First-principles data

r2SCAN gives ScHf3N2 [P-3m1] a lattice parameter along the a axis of 6.463 Å and a cell parameter along the c axis of 5.184 Å. r2SCAN predicts that FeMn2Co3Pt4 [Amm2] has a density of states within about 0.4 eV of the Fermi energy of 0.610 states/eV per atom, a degree of spin polarisation around EF of -37.78 % and a largest atomic spin magnetic moment of 4.053 μB. vdW-DF3-opt2 predicts that Ru6Pt [C2/m] has a density of states within about 0.2 eV of the Fermi energy of 1.005 states/eV per atom. PBEsol gives a Ga_Al center in CuHg2AlSe4 [I-4] (1 in every 4 substituted) a computed energy gap between occupied and unoccupied states of 0.000 eV. MACE-MPA-0 (machine-learned potential) predicts that a neutral Te_i center in PbCdSeTe [P1] (vs. pure elements, 36 atoms/cell) (remark: doubtful: it includes the strain energy of another functional's geometry) has a formation energy E_f of 0.7 eV. HSE12s predicts that a Mg2Rh2Zn(101) slab [P4/mbm] (d_slab = 13.2 Å) has a work function φ of 3.8 eV. r2SCAN gives a Zr4IrPt(101) slab [P4/mcc] (d_slab = 6.3 Å) an avg. NN distance rNN of 2.681 Å, a slab thickness d between the centres of the outermost atoms of 4.777 Å and a shortest interatomic distance of 2.648 Å. SevenNet-l3i5 (machine-learned potential) gives KScRu2O6 [Imm2] (remark: without LO-TO splitting) a highest Γ-point phonon frequency of 657 cm-1. r²SCAN+SOC gives Y6PdIn2 [P-62m] a density of states within about 0.4 eV of the Fermi energy of 1.287 states/eV per atom. BLYP predicts that La2H5 [I41/amd] has a density of states within about 0.4 eV of the Fermi energy of 0.211 states/eV per atom. optB88-vdW predicts that a neutral Vac_Cu center in IrCu2Al9 [P4/mmm] (vs. pure elements, 48 atoms/cell) (remark: doubtful: it includes the strain energy of another functional's geometry) has a formation energy E_f of 0.4 eV. HSE06 gives an ordered Ba1.5Ca0.5Mg(101) slab [P4/mmm] (d_slab = 8.2 Å) a computed energy band gap of 0.0 eV. r2SCAN gives a neutral Na_Sr center in NaSr2Ta3O9 [P-3m1] (supercell size: 30 atoms) a density of states within about 0.4 eV of the Fermi energy of 0.176 states/eV per atom. LDA gives a Ca2Ir2InSn3(010) slab [Cm] (d_slab = 4.3 Å) (remark: doubtful: it includes the strain energy of another functional's geometry) a specific surface energy of 1.2 J m-2. r2SCAN gives ScNiPt3Au [R3m] a B0 of 198 GPa. PBEsol gives a neutral O_i center in Ba2Au3Si [Pmm2] (vs. pure elements, 24 atoms/cell) a formation energy E_f of -4.2 eV.